Relaxed structures from a DFT study of interstitial C at the threading edge (a-type) dislocation in AlN (P63mc)

They can include metastable forms and reference structures, such as a clean host or a free molecule. Learned potentials proposed many of the starting structures, and made any amorphous part.

The defect in the perfect supercell (Al336CN336, charge -1, net moment 1 μB), relaxed in r2SCAN:
673
Lattice="17.088 -18.8346 0 20.1949 18.8346 0 0 0 9.9566" pbc="T T T"
Al 32.487 -0.753 0.113
Al 35.869 -0.748 0.115
N 34.18 -1.317 0.28
N 17.12 -16.993 1.877
N 15.539 -14.335 1.884
N 18.658 -14.327 1.885
N 21.757 -14.344 1.886
N 10.871 -11.65 1.885
N 23.306 -11.657 1.886
N 13.981 -11.649 1.885
N 17.092 -11.65 1.886
N 20.203 -11.649 1.886
N 9.319 -8.964 1.886
N 12.427 -8.963 1.886
N 15.535 -8.963 1.886
N 18.644 -8.964 1.886
N 21.752 -8.965 1.886
N 24.856 -8.97 1.885
N 7.768 -6.277 1.885
N 10.874 -6.276 1.886
N 13.981 -6.276 1.887
N 17.089 -6.276 1.887
N 20.196 -6.277 1.886
N 23.302 -6.278 1.885
N 26.407 -6.282 1.883
N 29.512 -6.288 1.877
N 6.218 -3.588 1.885
N 9.323 -3.588 1.886
N 12.428 -3.588 1.887
N 15.535 -3.588 1.887
N 18.641 -3.589 1.887
N 21.747 -3.589 1.886
N 24.851 -3.589 1.885
N 27.954 -3.591 1.884
N 31.058 -3.588 1.865
N 1.604 -0.89 1.878
N 4.68 -0.894 1.884
N 7.775 -0.897 1.886
N 10.877 -0.899 1.886
N 13.982 -0.9 1.887
N 17.087 -0.9 1.886
N 20.192 -0.9 1.886
N 23.294 -0.898 1.885
N 26.389 -0.896 1.884
N 29.465 -0.891 1.878
N 3.121 1.804 1.887
N 6.222 1.796 1.886
N 9.324 1.792 1.886
N 12.428 1.789 1.886
N 15.534 1.788 1.886
N 18.64 1.788 1.885
N 21.745 1.79 1.885
N 24.848 1.794 1.885
N 27.949 1.802 1.886
N 31.039 1.84 1.876
N 34.176 1.804 1.877
N 7.771 4.484 1.886
N 10.875 4.478 1.885
N 13.98 4.475 1.885
N 17.087 4.474 1.884
N 20.194 4.476 1.884
N 23.299 4.481 1.885
N 26.402 4.489 1.885
N 29.5 4.506 1.884
N 32.618 4.499 1.884
N 9.322 7.172 1.885
N 12.425 7.163 1.883
N 15.533 7.16 1.882
N 18.642 7.161 1.882
N 21.749 7.165 1.883
N 24.852 7.175 1.884
N 27.955 7.185 1.885
N 13.975 9.844 1.88
N 17.087 9.843 1.877
N 20.199 9.846 1.88
N 10.873 9.859 1.882
N 23.302 9.861 1.882
N 26.407 9.869 1.884
N 15.524 12.519 1.871
N 18.651 12.52 1.871
N 21.751 12.548 1.877
N 24.857 12.555 1.883
N 17.088 15.175 1.853
N 20.206 15.248 1.866
N 23.31 15.246 1.884
N 32.456 -0.806 2.019
N 35.899 -0.804 2.022
Al 34.177 -1.738 2.198
Al 15.525 14.335 2.445
Al 18.65 14.335 2.445
Al 13.981 -15.239 2.466
Al 17.101 -15.22 2.475
Al 20.2 -15.241 2.475
Al 21.752 -12.552 2.475
Al 12.427 -12.548 2.474
Al 15.535 -12.548 2.475
Al 18.648 -12.543 2.476
Al 10.873 -9.861 2.475
Al 13.981 -9.861 2.476
Al 17.089 -9.86 2.476
Al 20.198 -9.859 2.476
Al 23.304 -9.864 2.475
Al 26.409 -9.868 2.473
Al 9.319 -7.173 2.475
Al 12.427 -7.173 2.476
Al 15.535 -7.173 2.476
Al 18.643 -7.173 2.476
Al 21.75 -7.173 2.476
Al 24.857 -7.176 2.474
Al 27.963 -7.179 2.47
Al 4.66 -4.485 2.474
Al 7.767 -4.484 2.475
Al 10.874 -4.484 2.476
Al 13.981 -4.484 2.476
Al 17.088 -4.484 2.476
Al 20.195 -4.484 2.476
Al 23.302 -4.485 2.475
Al 26.408 -4.487 2.473
Al 29.517 -4.489 2.464
Al 3.129 -1.793 2.477
Al 6.221 -1.794 2.476
Al 9.323 -1.795 2.476
Al 12.428 -1.795 2.476
Al 15.534 -1.796 2.476
Al 18.641 -1.796 2.476
Al 21.746 -1.796 2.476
Al 24.848 -1.796 2.475
Al 27.941 -1.795 2.476
Al 31.004 -1.8 2.502
Al 1.559 0.902 2.47
Al 4.665 0.898 2.475
Al 7.769 0.896 2.476
Al 10.875 0.894 2.476
Al 13.981 0.893 2.476
Al 17.088 0.893 2.475
Al 20.194 0.894 2.475
Al 23.3 0.895 2.475
Al 26.405 0.897 2.474
Al 29.511 0.901 2.469
Al 32.593 0.958 2.505
Al 35.76 0.96 2.507
Al 6.216 3.589 2.475
Al 9.321 3.585 2.475
Al 12.427 3.583 2.475
Al 15.534 3.582 2.474
Al 18.641 3.582 2.474
Al 21.748 3.583 2.474
Al 24.854 3.586 2.475
Al 27.958 3.593 2.474
Al 31.056 3.614 2.475
Al 7.768 6.278 2.475
Al 10.873 6.272 2.474
Al 13.98 6.27 2.473
Al 17.088 6.27 2.472
Al 20.196 6.271 2.473
Al 23.302 6.274 2.474
Al 26.406 6.281 2.474
Al 29.51 6.291 2.475
Al 12.424 8.959 2.472
Al 15.533 8.958 2.469
Al 18.642 8.958 2.469
Al 21.751 8.96 2.472
Al 24.854 8.969 2.473
Al 27.959 8.975 2.475
Al 13.975 11.643 2.469
Al 17.088 11.646 2.461
Al 20.2 11.645 2.469
Al 23.3 11.658 2.47
Al 26.407 11.661 2.474
Al 21.747 14.347 2.465
Al 20.261 17.036 2.504
N 34.176 -1.788 4.263
N 15.511 14.329 4.333
N 18.665 14.33 4.333
N 13.981 -15.222 4.369
N 17.098 -15.223 4.374
N 20.201 -15.24 4.375
N 21.752 -12.552 4.375
N 12.426 -12.543 4.374
N 15.537 -12.542 4.374
N 18.647 -12.542 4.375
N 10.873 -9.858 4.375
N 13.981 -9.857 4.375
N 17.09 -9.857 4.375
N 20.198 -9.859 4.375
N 23.303 -9.865 4.375
N 26.407 -9.87 4.373
N 9.321 -7.171 4.375
N 12.428 -7.171 4.376
N 15.535 -7.171 4.376
N 18.642 -7.171 4.376
N 21.749 -7.173 4.375
N 24.854 -7.177 4.374
N 27.958 -7.182 4.37
N 4.664 -4.486 4.373
N 7.769 -4.484 4.375
N 10.875 -4.483 4.376
N 13.981 -4.483 4.376
N 17.088 -4.483 4.376
N 20.194 -4.484 4.376
N 23.3 -4.485 4.375
N 26.404 -4.488 4.373
N 29.508 -4.494 4.367
N 3.122 -1.793 4.377
N 6.221 -1.794 4.375
N 9.324 -1.794 4.376
N 12.429 -1.795 4.376
N 15.534 -1.795 4.376
N 18.64 -1.795 4.376
N 21.745 -1.796 4.375
N 24.848 -1.796 4.375
N 27.948 -1.795 4.377
N 31.024 -1.815 4.382
N 1.56 0.901 4.372
N 4.667 0.899 4.375
N 7.77 0.896 4.375
N 10.875 0.894 4.375
N 13.981 0.893 4.375
N 17.087 0.893 4.375
N 20.193 0.893 4.375
N 23.299 0.895 4.375
N 26.403 0.897 4.374
N 29.51 0.9 4.372
N 32.617 0.956 4.382
N 35.736 0.957 4.384
N 6.217 3.589 4.375
N 9.321 3.585 4.375
N 12.427 3.582 4.374
N 15.534 3.581 4.374
N 18.641 3.581 4.374
N 21.748 3.583 4.374
N 24.853 3.586 4.374
N 27.958 3.593 4.374
N 31.06 3.61 4.374
N 7.768 6.277 4.375
N 10.872 6.272 4.374
N 13.979 6.269 4.372
N 17.088 6.269 4.372
N 20.196 6.27 4.372
N 23.303 6.273 4.373
N 26.407 6.28 4.374
N 29.511 6.291 4.374
N 12.423 8.958 4.371
N 15.533 8.956 4.368
N 18.642 8.957 4.368
N 21.752 8.959 4.371
N 24.856 8.968 4.373
N 27.96 8.975 4.374
N 13.973 11.643 4.366
N 17.088 11.645 4.359
N 20.202 11.644 4.367
N 23.305 11.655 4.37
N 26.409 11.661 4.374
N 21.756 14.342 4.367
N 20.24 17.021 4.383
Al 32.617 -0.888 4.845
Al 35.735 -0.887 4.846
Al 17.088 15.246 4.848
Al 15.534 12.551 4.945
Al 18.642 12.552 4.946
Al 17.099 -17.023 4.968
Al 15.536 -14.341 4.962
Al 18.648 -14.339 4.965
Al 21.751 -14.348 4.965
Al 10.872 -11.653 4.964
Al 13.981 -11.654 4.964
Al 17.09 -11.653 4.965
Al 20.199 -11.653 4.965
Al 23.304 -11.658 4.964
Al 9.319 -8.965 4.964
Al 12.427 -8.966 4.965
Al 15.535 -8.965 4.965
Al 18.643 -8.965 4.965
Al 21.751 -8.966 4.965
Al 24.857 -8.969 4.963
Al 7.765 -6.277 4.964
Al 10.873 -6.277 4.965
Al 13.981 -6.277 4.965
Al 17.089 -6.277 4.965
Al 20.197 -6.277 4.965
Al 23.304 -6.278 4.964
Al 26.411 -6.28 4.962
Al 29.516 -6.283 4.958
Al 6.213 -3.588 4.964
Al 9.32 -3.588 4.965
Al 12.427 -3.588 4.965
Al 15.535 -3.588 4.965
Al 18.642 -3.588 4.965
Al 21.749 -3.588 4.965
Al 24.856 -3.589 4.964
Al 27.964 -3.59 4.96
Al 31.07 -3.595 4.96
Al 1.562 -0.896 4.977
Al 4.665 -0.896 4.966
Al 7.769 -0.897 4.965
Al 10.875 -0.899 4.965
Al 13.981 -0.899 4.965
Al 17.088 -0.899 4.965
Al 20.194 -0.899 4.965
Al 23.3 -0.899 4.965
Al 26.404 -0.897 4.965
Al 29.508 -0.897 4.976
Al 3.109 1.796 4.962
Al 6.215 1.794 4.965
Al 9.321 1.792 4.965
Al 12.428 1.79 4.965
Al 15.534 1.79 4.964
Al 18.641 1.79 4.964
Al 21.748 1.791 4.964
Al 24.854 1.793 4.964
Al 27.961 1.795 4.962
Al 31.059 1.811 4.968
Al 34.176 1.817 4.973
Al 7.768 4.484 4.965
Al 10.874 4.48 4.964
Al 13.981 4.479 4.963
Al 17.088 4.479 4.963
Al 20.195 4.479 4.963
Al 23.301 4.481 4.963
Al 26.407 4.486 4.964
Al 29.509 4.495 4.964
Al 32.622 4.494 4.962
Al 9.322 7.173 4.963
Al 12.427 7.168 4.962
Al 15.534 7.168 4.96
Al 18.641 7.168 4.96
Al 21.749 7.17 4.962
Al 24.854 7.175 4.963
Al 27.958 7.181 4.964
Al 10.875 9.862 4.961
Al 13.98 9.857 4.957
Al 17.088 9.859 4.955
Al 20.195 9.858 4.958
Al 23.3 9.864 4.961
Al 26.406 9.868 4.963
Al 21.747 12.553 4.958
Al 24.853 12.557 4.962
Al 20.194 15.24 4.961
Al 23.299 15.246 4.961
N 32.595 -0.863 6.744
N 35.756 -0.862 6.746
N 17.087 15.188 6.724
N 15.53 12.532 6.841
N 18.644 12.533 6.842
N 17.108 -17.019 6.859
N 15.536 -14.339 6.863
N 18.652 -14.336 6.862
N 21.755 -14.345 6.864
N 10.872 -11.652 6.864
N 13.981 -11.651 6.864
N 17.091 -11.652 6.864
N 20.201 -11.651 6.864
N 23.305 -11.657 6.864
N 9.319 -8.965 6.864
N 12.427 -8.964 6.864
N 15.535 -8.964 6.865
N 18.643 -8.964 6.865
N 21.751 -8.966 6.864
N 24.856 -8.97 6.863
N 7.767 -6.277 6.864
N 10.874 -6.276 6.865
N 13.981 -6.276 6.865
N 17.089 -6.277 6.865
N 20.196 -6.277 6.865
N 23.303 -6.278 6.864
N 26.408 -6.281 6.861
N 29.514 -6.283 6.858
N 6.215 -3.588 6.864
N 9.321 -3.588 6.864
N 12.428 -3.588 6.865
N 15.535 -3.588 6.865
N 18.641 -3.589 6.865
N 21.748 -3.589 6.864
N 24.854 -3.589 6.863
N 27.962 -3.591 6.86
N 31.072 -3.588 6.862
N 1.558 -0.892 6.874
N 4.666 -0.895 6.864
N 7.771 -0.897 6.864
N 10.876 -0.899 6.865
N 13.981 -0.9 6.865
N 17.087 -0.9 6.865
N 20.193 -0.9 6.864
N 23.299 -0.899 6.864
N 26.403 -0.897 6.864
N 29.511 -0.893 6.873
N 3.116 1.8 6.862
N 6.219 1.795 6.864
N 9.323 1.791 6.864
N 12.428 1.789 6.864
N 15.534 1.788 6.864
N 18.64 1.788 6.864
N 21.746 1.79 6.864
N 24.851 1.793 6.863
N 27.954 1.799 6.862
N 31.049 1.815 6.859
N 34.176 1.809 6.868
N 7.77 4.484 6.864
N 10.874 4.479 6.863
N 13.98 4.476 6.863
N 17.087 4.475 6.862
N 20.194 4.476 6.862
N 23.3 4.48 6.863
N 26.404 4.488 6.863
N 29.506 4.498 6.862
N 32.622 4.495 6.863
N 9.322 7.172 6.863
N 12.426 7.164 6.861
N 15.533 7.161 6.859
N 18.642 7.162 6.859
N 21.749 7.166 6.86
N 24.853 7.175 6.863
N 27.957 7.182 6.863
N 13.977 9.848 6.855
N 17.087 9.846 6.853
N 20.197 9.85 6.855
N 10.873 9.861 6.861
N 23.301 9.863 6.861
N 26.407 9.868 6.863
N 21.749 12.553 6.858
N 24.855 12.556 6.861
N 20.19 15.247 6.863
N 23.302 15.246 6.86
Al 34.175 -1.8 7.223
Al 17.093 -15.234 7.449
Al 27.965 -7.177 7.449
Al 29.525 -4.483 7.449
Al 31.107 -1.779 7.437
Al 32.613 0.893 7.419
Al 35.739 0.894 7.419
Al 31.064 3.6 7.449
Al 17.088 6.271 7.45
Al 12.426 8.96 7.449
Al 15.533 8.959 7.445
Al 18.642 8.959 7.445
Al 21.749 8.962 7.448
Al 13.981 11.648 7.44
Al 17.088 11.649 7.435
Al 20.194 11.65 7.441
Al 23.298 11.66 7.449
Al 15.551 14.345 7.423
Al 18.623 14.346 7.423
Al 21.739 14.353 7.45
Al 20.157 17.056 7.438
Al 13.981 -15.244 7.461
Al 20.198 -15.243 7.452
Al 12.427 -12.552 7.453
Al 15.535 -12.552 7.453
Al 21.751 -12.554 7.454
Al 18.646 -12.548 7.453
Al 10.873 -9.862 7.454
Al 13.981 -9.862 7.454
Al 17.089 -9.862 7.454
Al 20.198 -9.861 7.454
Al 23.304 -9.864 7.453
Al 26.41 -9.867 7.452
Al 9.319 -7.173 7.454
Al 12.427 -7.173 7.454
Al 15.535 -7.173 7.455
Al 18.643 -7.173 7.454
Al 21.751 -7.173 7.454
Al 24.858 -7.175 7.452
Al 4.655 -4.483 7.451
Al 7.765 -4.484 7.453
Al 10.873 -4.484 7.454
Al 13.981 -4.484 7.455
Al 17.088 -4.484 7.455
Al 20.196 -4.484 7.454
Al 23.304 -4.485 7.453
Al 26.413 -4.485 7.451
Al 3.104 -1.794 7.451
Al 6.214 -1.794 7.453
Al 9.321 -1.795 7.454
Al 12.427 -1.795 7.454
Al 15.534 -1.796 7.455
Al 18.641 -1.796 7.454
Al 21.748 -1.795 7.454
Al 24.856 -1.795 7.453
Al 27.965 -1.795 7.45
Al 1.556 0.902 7.454
Al 4.662 0.898 7.453
Al 7.768 0.896 7.454
Al 10.874 0.894 7.454
Al 13.981 0.894 7.454
Al 17.088 0.893 7.454
Al 20.195 0.894 7.454
Al 23.302 0.895 7.453
Al 26.408 0.896 7.452
Al 29.513 0.901 7.453
Al 6.215 3.588 7.453
Al 9.32 3.585 7.453
Al 12.427 3.583 7.453
Al 15.534 3.582 7.452
Al 18.642 3.582 7.452
Al 21.749 3.583 7.452
Al 24.855 3.586 7.452
Al 27.96 3.591 7.452
Al 7.768 6.277 7.453
Al 10.873 6.273 7.452
Al 13.98 6.271 7.45
Al 20.196 6.271 7.45
Al 23.302 6.274 7.451
Al 26.407 6.28 7.452
Al 29.512 6.286 7.452
Al 24.854 8.969 7.451
Al 27.959 8.973 7.453
Al 26.406 11.662 7.452
C 34.169 -2.137 9.069
N 17.105 -15.206 9.346
N 27.956 -7.182 9.349
N 29.509 -4.488 9.347
N 3.123 -1.796 9.348
N 27.946 -1.798 9.348
N 32.571 0.96 9.317
N 35.784 0.964 9.317
N 31.053 3.626 9.346
N 17.087 6.265 9.35
N 12.416 8.947 9.348
N 15.529 8.946 9.346
N 18.646 8.946 9.346
N 21.759 8.949 9.348
N 13.954 11.61 9.339
N 17.088 11.617 9.339
N 20.22 11.612 9.339
N 23.306 11.655 9.349
N 15.476 14.228 9.324
N 18.697 14.233 9.325
N 21.754 14.349 9.348
N 13.981 -15.242 9.358
N 20.203 -15.238 9.353
N 21.752 -12.551 9.353
N 12.428 -12.545 9.352
N 15.535 -12.544 9.353
N 18.649 -12.538 9.352
N 10.874 -9.858 9.353
N 13.981 -9.858 9.353
N 17.089 -9.858 9.354
N 20.198 -9.857 9.353
N 23.303 -9.864 9.353
N 26.406 -9.87 9.351
N 9.321 -7.171 9.353
N 12.428 -7.171 9.354
N 15.535 -7.171 9.354
N 18.642 -7.171 9.354
N 21.749 -7.172 9.353
N 24.853 -7.177 9.352
N 4.664 -4.485 9.351
N 7.769 -4.484 9.353
N 10.875 -4.483 9.354
N 13.981 -4.483 9.354
N 17.088 -4.484 9.354
N 20.194 -4.484 9.354
N 23.3 -4.485 9.353
N 26.404 -4.488 9.351
N 6.221 -1.795 9.352
N 9.324 -1.795 9.353
N 12.429 -1.795 9.354
N 15.534 -1.796 9.354
N 18.64 -1.796 9.354
N 21.745 -1.796 9.353
N 24.848 -1.796 9.352
N 31.064 -1.775 9.354
N 1.571 0.909 9.355
N 4.669 0.899 9.353
N 7.771 0.896 9.353
N 10.875 0.894 9.354
N 13.981 0.893 9.353
N 17.087 0.892 9.353
N 20.193 0.893 9.353
N 23.298 0.894 9.353
N 26.401 0.897 9.352
N 29.499 0.907 9.354
N 6.218 3.589 9.353
N 9.321 3.583 9.353
N 12.426 3.581 9.353
N 15.534 3.579 9.352
N 18.641 3.58 9.352
N 21.748 3.582 9.352
N 24.853 3.586 9.352
N 27.955 3.595 9.352
N 7.768 6.277 9.353
N 10.87 6.268 9.351
N 13.978 6.265 9.35
N 20.197 6.266 9.35
N 23.305 6.271 9.351
N 26.407 6.281 9.352
N 29.509 6.296 9.351
N 24.857 8.968 9.351
N 27.96 8.976 9.352
N 26.41 11.661 9.352
N 20.2 17.061 9.354
Al 17.117 -16.993 9.932
Al 15.534 -14.345 9.94
Al 18.654 -14.33 9.942
Al 21.753 -14.346 9.943
Al 10.873 -11.654 9.941
Al 13.981 -11.654 9.942
Al 17.089 -11.654 9.942
Al 20.201 -11.65 9.943
Al 23.305 -11.658 9.943
Al 9.319 -8.965 9.942
Al 12.427 -8.966 9.943
Al 15.535 -8.966 9.943
Al 18.643 -8.965 9.943
Al 21.752 -8.965 9.943
Al 24.857 -8.969 9.941
Al 7.766 -6.277 9.942
Al 10.873 -6.277 9.943
Al 13.981 -6.277 9.944
Al 17.088 -6.277 9.944
Al 20.196 -6.277 9.943
Al 23.304 -6.278 9.942
Al 26.41 -6.28 9.94
Al 29.517 -6.283 9.932
Al 6.213 -3.588 9.942
Al 9.32 -3.588 9.943
Al 12.427 -3.588 9.944
Al 15.534 -3.588 9.944
Al 18.642 -3.589 9.943
Al 21.749 -3.589 9.943
Al 24.856 -3.589 9.941
Al 27.964 -3.59 9.939
Al 31.087 -3.591 9.92
Al 1.574 -0.895 9.937
Al 4.667 -0.896 9.941
Al 7.77 -0.898 9.943
Al 10.875 -0.899 9.943
Al 13.981 -0.9 9.943
Al 17.088 -0.9 9.943
Al 20.194 -0.9 9.943
Al 23.3 -0.899 9.942
Al 26.402 -0.898 9.941
Al 29.495 -0.896 9.937
Al 3.117 1.8 9.945
Al 6.218 1.794 9.943
Al 9.321 1.791 9.943
Al 12.427 1.789 9.943
Al 15.534 1.789 9.943
Al 18.641 1.789 9.943
Al 21.748 1.79 9.942
Al 24.852 1.792 9.942
Al 27.953 1.799 9.944
Al 31.042 1.839 9.931
Al 34.176 1.763 9.927
Al 7.769 4.484 9.943
Al 10.873 4.478 9.942
Al 13.98 4.476 9.942
Al 17.088 4.476 9.941
Al 20.195 4.477 9.941
Al 23.302 4.48 9.942
Al 26.405 4.487 9.942
Al 29.505 4.503 9.941
Al 32.624 4.489 9.94
Al 9.321 7.173 9.941
Al 12.423 7.162 9.94
Al 15.533 7.16 9.939
Al 18.643 7.161 9.939
Al 21.752 7.164 9.94
Al 24.854 7.175 9.941
Al 27.957 7.183 9.942
Al 13.97 9.837 9.937
Al 17.088 9.838 9.934
Al 20.205 9.838 9.937
Al 10.874 9.861 9.938
Al 23.301 9.864 9.938
Al 26.406 9.869 9.941
Al 15.509 12.482 9.93
Al 18.665 12.485 9.93
Al 21.746 12.553 9.932
Al 24.853 12.557 9.94
Al 17.086 15.015 9.911
Al 20.176 15.245 9.921
Al 23.3 15.246 9.94
